formula	space group	theory	calculated energy band gap [eV]
AlGeNO2	No. 74	hybrid DFT (HSE06)	0.88